We ran DFT-r2SCAN on neutral As on the Pd site (AsPd) in ZrPdAs in P31m (calculated in a cell of 27 atoms) (remark: doubtful: the result may have an error that comes from the set-up or the analysis) and found that its average outward displacement of the defect's nearest neighbors is 0.266 Å.
When a neutral vacancy on the Au sublattice (VAu) (next to 8 Au, 2 Mg and 2 Zr) in MgZrAu6 in C2/m (calculated in a cell of 32 atoms) is calculated with DFT-r2SCAN, the average outward displacement of the defect's nearest neighbors is -0.060 Å and the largest displacement magnitude among host-lattice atoms is 0.138 Å.
When a neutral vacancy on the Cs sublattice (VCs) in CsRhSe2 in P-3m1 (calculated in a cell of 36 atoms) is calculated with DFT-r2SCAN, the average outward displacement of the defect's nearest neighbors is -0.056 Å and the largest displacement magnitude among host-lattice atoms is 0.158 Å.
When neutral Pt on the Y site (PtY) in MgYPt6 in P4/mmm (calculated in a cell of 32 atoms) is calculated with DFT-r2SCAN, the average outward displacement of the defect's nearest neighbors is -0.068 Å and the largest displacement magnitude among host-lattice atoms is 0.071 Å.